With RPBE on rescaled r2SCAN geometries, we obtain for a freestanding 1.69-nm-thick (111)-oriented thin film of cubic hafnium(III) nitride (Fm-3m) (conduction along [10-1] at 300 K, 13 layers of atoms, each face ending in hafnium) (remark: not checked against measurements; functionals differ widely on its moments; another spin state competes) a ballistic conductance per unit width at E − EF = -0.2 eV of 15.3 G₀/nm, a ballistic conductance per unit width at E − EF = -0.1 eV of 14.6 G₀/nm, a ballistic conductance per unit width at E − EF = +0.1 eV of 14.8 G₀/nm and a ballistic conductance per unit width at E − EF = +0.2 eV of 15.0 G₀/nm. With PBEsol on HSE06 geometries, we obtain for Cl on O's site next to Mg on Ga's site in beta-Ga2O3 (C2/m) (charge +1, spin 1/2, on the O site with 3 Ga at a mean 1.91 Å and the Ga site with 6 O at a mean 2.00 Å, about C1 symmetry, nucleus: Ga with 4 O at 1.81 to 1.92 Å, 1.92 Å from the atom with the most spin) a nuclear quadrupole coupling constant (NQCC) of gallium-69 of 22.0 MHz and a site spin magnetisation (Voronoi-cell integration) of -0.003 electrons. With BEEF-vdW on rescaled rev-vdW-DF2 geometries, we obtain for S substituting for one Ti atom 1.3 Å beneath the Si-terminated (021) surface of C49-TiSi2 (a shortest, c intermediate, b longest axis, S relaxes off-site) (remark: the same calculation in rev-vdW-DF2 missed its lab check on pure metals; the real surface would probably be partly covered by its own adatoms; metastable, as the impurity lies lower away from the site) a substitution energy ΔE_sub (S reservoir: H2S gas minus H2, Ti reservoir: solid Ti) of 2.18 eV. Calculations on substitutional I (I_Ge) in germanium with HSE06 hybrid DFT (remark: a charge may not be stable; this method missed its lab check) yield a lowest charge state that is stable of -1 e. With harmonic transition-state theory on RPBE//rev-vdW-DF2, we obtain for the reaction Rh(acac)3* → Rh(CH3C(O)CHC(CH2)O)(acac)2* + H* on Rh(111) precovered with 15.9 Zn per nm² (1.57 nm² cell, acac: acetylacetonate) (remark: may be too fast, as any rise to the separated fragments isn't counted; the reactant is unbound in this method, so this means little) a log10 kf(200 °C) in s⁻¹ of -20.6, a log10 kf(300 °C) in s⁻¹ of -15.0 and a log10 kf(400 °C) in s⁻¹ of -11.0. Calculations on a C atom (in C2H4; bonded to 2 H and C, and to Si of the surface; one of 2 alike) of reacted C2H4 (inserted into a surface Si-Si bond) on F-terminated Si(100)-(2×1) (one F per dimer atom) (0.85 nm⁻² coverage) with PBEsol ΔSCF on r2SCAN+rVV10 geometries (remark: other products may be lower) yield a C 1s BE (vs. E_vac of the adsorbate-free surface, one-point calibration to experiment) of 290.44 eV. With r2SCAN meta-GGA, we obtain for an ordered alloy with Hf on 1 of 8 Ti sites in TiN (Fm-3m) (neutral Ti7HfN8 cell of symmetry Fm-3m) (remark: good to about 1 Å³) a volume difference from the pure host crystal per hafnium atom of 4.9 Å3. With r2SCAN+rVV10, we obtain for an unsupported (111) nanosheet comprising 6 cationic layers of m-Hf0.5Zr0.5O2 (P21/c) (Hf and Zr in alternate planes, bare, 2 La on Hf sites and 1 O vacancy per 49 Å² cell, dopants in the outermost cation layer) (remark: not checked against measurements) a mean Δ bond vector, doped vs undoped, in cation layer 1 from the dopant-side face of 0.54 Å, a mean Δ bond vector, doped vs undoped, in cation layer 2 from the dopant-side face of 0.24 Å, a mean Δ bond vector, doped vs undoped, in cation layer 3 from the dopant-side face of 0.06 Å, a mean Δ bond vector, doped vs undoped, in cation layer 4 from the dopant-side face of 0.02 Å, a mean Δ bond vector, doped vs undoped, in cation layer 5 from the dopant-side face of 0.01 Å and a mean Δ bond vector, doped vs undoped, in cation layer 6 from the dopant-side face of 0.00 Å. With r2SCAN+rVV10, we obtain for the noncentrosymmetric orthorhombic Pca2₁ polymorph of Hf0.5Zr0.5O2 ((101) epitaxial film, biaxial strain of +2%, alloy modelled by one Hf16Zr16O64 SQS, spatially uniform switching by oxygen transit through the metal planes, via Pbcm) (remark: this method missed its lab check; real films switch at far lower fields) a homogeneous-switching coercive field from the path's steepest slope, forward of 17.4 MV/cm and a theoretical intrinsic coercivity from the steepest slope of the polarization-reversal path, backward of 17.5 MV/cm. Calculations on the reaction CH4* → CH3* + H* on Ni-terminated δ-Ni2Si(100) (axes b < a < c) precovered with 7.6 CH3 per nm² (1.05 nm² surface supercell) with harmonic transition-state theory on RPBE//rev-vdW-DF2 (remark: the layer rearranges into a higher form than its reference, and a lower one may exist; the search may have missed a lower arrangement of the layer) yield a log10 kf(200 °C) in s⁻¹ of -16.7, a log10 kf(300 °C) in s⁻¹ of -12.0, a log10 kf(400 °C) in s⁻¹ of -8.7, a log10 of the reverse rate constant in s⁻¹ at 300 °C, per site at unit coverages of 11.8 and a log10 of the reactive uptake coefficient at 300 °C, excluding site blocking by the layer of -25.3. With r2SCAN meta-GGA, we obtain for an In atom (bonded to 6 O; 2.48 Å from the defect) at interstitial H (charge -1; as a hydroxyl; nearest metals In at 2.5 Å, In at 2.6 Å, In at 2.7 Å, In at 2.8 Å and In at 2.9 Å) in amorphous In2O3 (remark: not checked against measurements; a learned potential made the glass; it may ionize in a larger cell; metals trap two of the electrons, and in HSE06 such forms are almost never as stable as charge +1; includes a lasting rearrangement of the glass; without the cell's charged background, about 0.2 eV higher per unit of positive charge; with the core hole its sign may differ) a ΔEB(In 1s, initial state) with respect to the pristine-film In average of -0.28 eV and an In 1s binding energy shift in the initial-state approximation, relative to the same atom without the defect of 0.10 eV. Calculations on the [NiF4(H2O)2]⁻/[NiF4(H2O)2]²⁻ redox couple in water with PBE0-D3(BJ)/SMD//B3LYP-D4 with 12 explicit outer waters (remark: the method's mean absolute error on like measurements is 0.19 V; a species may have a lower form) yield a standard electrode potential vs SHE of 2.34 V. Calculations on an O atom (neighbours In at 2.12 Å (which has 6 O), In at 2.15 Å (5 O), In at 2.20 Å (6 O), In at 2.27 Å (5 O)) in amorphous 10:1:1 indium-gallium-zinc oxide (pristine, quenched model 7, 1 eV broadening, energies calibrated against the measured ZnO peak) with r2SCAN with a full core hole (remark: such values missed their lab check; a learned potential made the glass) yield an O K-edge absorption threshold (taken at a cross-section of 0.25 Mb) of 531.86 eV, a spectral centroid Ec of the oxygen K-edge absorption in the range 528 to 548 eV of 538.02 eV, a photon energy of the 1st of 2 absorption maxima at the oxygen K edge of 533.7 eV and a photon energy of O K-edge absorption peak 2 of 2 of 538.8 eV. Calculations on the cleavage of the Si–N bond by HF in water for the SiF3-N(CH3)SiH3 cluster model of SiCN (with 3 extra explicit water molecules and 1 M etchant, via an associative route) with ωB97M-V/C-PCM//B3LYP-D4 (remark: this method missed its lab check; the change with temperature is unreliable; ωB97M-V's Si-N barriers are far below those from measured etch rates) yield a decadic logarithm of the Eyring–Polanyi rate per bond in s⁻¹ at 80 °C with etchant at 1 mol dm⁻³ of 4.5. With HSE06 hybrid DFT, we obtain for Si on Hf's site with added H near the interface of amorphous HfO2 on amorphous InGaZnO4 (2.6 Å into the amorphous HfO2 from interface 1) (remark: one site in one model) a total spin moment in charge state +3 of 0.00 μ_B. Calculations on Gd incorporated on the Hf sublattice (Gd_Hf) in 1T-hafnium(IV) sulfide (P-3m1) with r2SCAN+rVV10 with HSE06 band edges (remark: this method missed its lab check) yield a q_max (stable charge states) of 0.00 e and a lowest charge state that is stable of -1 e. With DFT (PBEsol), we obtain for diffusion of niobium along the Σ3 (112)[1-10] symmetrical tilt grain boundary in body-centered cubic molybdenum (remark: the same calculation in r2SCAN missed its lab check) a ΔE_seg (reference: most stable solute site in bulk Mo, negative = segregation favored) of 0.05 eV. With rev-vdW-DF2, we obtain for the transition state for Cl penetration into the Si-terminated IrSi(011) surface (lattice parameters b < a < c, 1.3 Cl atoms per nm², connecting the favoured on-surface site and the favoured site in the top 2.15 Å) (remark: a whole plane shifted sideways, so it may depend on the slab's size; the saddle leads to a state with a displaced host atom) a vibrational wavenumber of Cl in the frozen host (lower of two modes normal to the path) of 167 cm^-1 and a frequency ν of the stiffer of the two Cl vibrations perpendicular to the diffusion path, host held fixed of 336 cm^-1. Calculations on an adsorbed Au monomer on Cu(100) stretched biaxially by 1.5% with r2SCAN+rVV10 (remark: not checked against measurements) yield a lowest hopping diffusion barrier of 0.636 eV and an energy barrier for the exchange mechanism with a surface atom of 0.793 eV. With HSE06 hybrid DFT, we obtain for interstitial H near the interface of Si3N4 on the polar faces of Al0.25Ga0.75N (0.1 Å into the amorphous Si3N4 from interface 2, the N face, (000-1), of Al0.25Ga0.75N against Si3N4, bonded to 1 N at charge +1, bonded to 1 Si at charge -1) (remark: one site in one model; the H stays a proton, with its electrons on the stack's own atoms; this method missed its lab check) an isotropic HFCC (29Si) of the atom with the largest spin population, charge state 0 of -893.5 MHz. With r2SCAN+rVV10, we obtain for wurtzite AlN with Be on 4.17% of the cation sites and Sn on 4.17% of the cation sites (stress-free, one quasi-random Al44Be2Sn2N48 cell, uniform polarization reversal through the layered hexagonal structure) (remark: not checked against measurements) a ferroelectric switching energy barrier of 246.2 meV per formula unit, an energy difference between the reversed and initial states at fixed dopant positions of 1.5 meV per formula unit and a Ps = ΔP/2 along the c axis of 134.8 μC/cm2. With HSE06 on r2SCAN geometries, we obtain for an O atom (bonded to 1 In, 1 Ga and 1 Zn; 3.94 Å from the defect) at an O vacancy with one H 3.5 Å away (charge -1; as H on metal; the missing O was bonded to 1 Ga and 3 Zn; the metals nearest to the vacant site are Zn at 1.5 Å, Ga at 1.7 Å, Zn at 2.0 Å, In at 3.3 Å and Ga at 3.5 Å) in amorphous 3:2:1 indium-gallium-zinc oxide (remark: such values missed their lab check; a learned potential made the glass; metals trap two of the electrons, and in HSE06 such forms are almost never as stable as charge +1; the sign means little, as η is near 1) a C_Q(¹⁷O) of -3.15 MHz. Calculations on the Si-vacancy pair (Si_Al–V_Al) in aluminium arsenide (charge -2, atom: Si with 4 As at 2.33 to 2.42 Å, part of the defect) with r2SCAN ΔSCF (remark: such values missed their lab check; one k-point can split like atoms by about 0.3 eV; the frozen core may make Si's shifts 10 to 20% too large; less sure, as charge may have moved towards the hole) yield a Si 2p core-level shift with respect to Si_Al in the +1 charge state of -1.11 eV and a final-state contribution to the Si 2p core-level shift relative to Si on the Al site in charge state +1 of 0.00 eV. With r2SCAN with semicore states, we obtain for the 18 Ga atoms in amorphous indium gallium oxide with an atomic In:Ga ratio of 3:1 (pristine structure from quench run 5) (remark: such values missed their lab check; a learned potential made the glass) an absolute gallium-71 quadrupolar coupling C_Q averaged over all gallium atoms of 15.7 MHz, a mean absolute ⁷¹Ga quadrupolar coupling constant C_Q over the 9 sites coordinated by 4 O atoms of 17.9 MHz and a mean absolute ⁷¹Ga quadrupolar coupling constant C_Q over the 7 sites coordinated by 5 O atoms of 13.9 MHz. Calculations on the N-vacancy pair (N_As–V_As) in gallium monoarsenide (charge state +1, C1 symmetry) with r2SCAN meta-GGA (remark: the cell may be too small) yield a d_min(N–Ga) at the defect (64-atom host supercell, 1 k-point) of 1.969 Å and a total magnetic moment (spin contribution) of 0 μ_B. Calculations on Rh incorporated on the Zn sublattice (Rh_Zn) in zinc monoxide (most favourable atomic arrangement for each defect charge) with DD-r2SCAN (remark: not checked against measurements) yield a charge-state +2 relaxation volume, Fermi level pinned to the valence band edge of 9.9 Å3, a relaxation volume (charge state +2, electron reservoir at the CBM) of 14.8 Å3, a linear strain dependence of the formation energy under in-plane biaxial tension on (001), defect charge +2, Fermi level pinned at the valence band edge of -188 meV/%, a strain sensitivity of the defect formation energy under [100] uniaxial tensile stress, signed minimum over orientations (q = +2, Fermi level at VBM) of -91 meV/% and a formation energy change per unit tensile strain under [100] uniaxial stress, highest value over orientations, q = +2, EF at the valence band maximum of -31 meV/%. With r2SCAN-D4/SMD//B3LYP-D4, we obtain for the cleavage by aqueous HF of the Ge–N bond in a GeF3-NHGe(OH)3 cluster modeling the oxidized surface of germanium nitride (with 3 extra explicit water molecules and 1 M etchant, via an associative route) (remark: this method missed its lab check) a ΔGRC relative to isolated reactants (T = 25 °C) of 15.0 kJ mol⁻¹, a free energy of TS1 (Ge–O formation with H transfer) relative to the isolated reactants at 25 °C of 18.6 kJ mol⁻¹, a Gibbs free energy at 25 °C of adduct intermediate Int1 referenced to the infinitely separated reactants of -9.0 kJ mol⁻¹, a relative free energy at 25 °C of the adduct formed as the second intermediate, with the sum of the isolated reactants set to zero of -5.2 kJ mol⁻¹, an Int3 adduct free energy vs. free reactants (25 °C) of -32.7 kJ mol⁻¹ and a Gibbs free energy of TS4 relative to the separated reactants (Ge-F formation, H transfer) at 25 °C of -22.1 kJ mol⁻¹. Calculations on a Zn atom (neighbours O at 1.96, 1.96 and 2.15 Å; H at 1.73 Å; nearest metal Zn at 2.63 Å; 1.73 Å from the defect) at an O vacancy with one H 4.3 Å away (charge +1; as H on metal; the missing O was bonded to 2 In and 1 Ga; the metals nearest to the vacant site are Ga at 1.9 Å, In at 2.4 Å, In at 2.9 Å, Zn at 3.3 Å and Zn at 4.0 Å) in InGaZnO4 in a low-density amorphous state at 4.75 g/cm³ with LAK on r2SCAN geometries (remark: such values missed their lab check; a learned potential made the glass) yield a ⁶⁷Zn NMR quadrupolar coupling parameter C_Q of 20.9 MHz and a quadrupole asymmetry parameter η of 0.75. Calculations on Co on Al's site in Al (Fm-3m) with r2SCAN meta-GGA yield a local magnetic moment on Co of 0.49 μ_B, a trace of the relaxation volume tensor of -11.4 Å3 and a d_min(Co-Al) of 2.74 Å. With PBEsol ΔSCF on r2SCAN+rVV10 geometries, we obtain for a surface Ta atom (bonded to 5 N, and to 2 N of the adsorbate; 0.5 Å below the adsorbate-free surface's top heavy atom) beside intact adsorbed N2 on distorted cubic TaN(100) without adsorbates (0.65 nm⁻² coverage) (remark: its lab check passed, but had no case like this; the thin slab distorts; the surface is metastable, as it has a lower form; the slab is probably too thin, so it may be 0.4 eV off) a Ta 4f7/2 CLS relative to the substrate component of -0.08 eV. Calculations on Pd incorporated on the Sn sublattice (Pd_Sn) in inverse spinel dizinc stannate (P4122) with HSE06 hybrid DFT (remark: less sure for a partly filled d or f shell; a charge may not be stable; the host's gap may be too narrow) yield a (+/0) thermodynamic transition level above the valence band edge of 0.28 eV and a donor ionization energy (+/0) of 3.03 eV. With r2SCAN meta-GGA, we obtain for an O atom (bonded to 2 Ga and 1 Zn; to 1 In, 2 Ga and 1 Zn without the defect; 2.59 Å from the defect) at interstitial H (charge -1; as a hydroxyl; nearest metals Zn at 2.4 Å, Ga at 2.5 Å, In at 2.6 Å, Zn at 2.7 Å and Zn at 2.7 Å) in amorphous 1:4:1 indium-gallium-zinc oxide (remark: such values missed their lab check; a learned potential made the glass; it may ionize in a larger cell; metals trap two of the electrons, and in HSE06 such forms are almost never as stable as charge +1) a C_Q(¹⁷O) of 1.63 MHz and a quadrupole asymmetry parameter η of 0.63.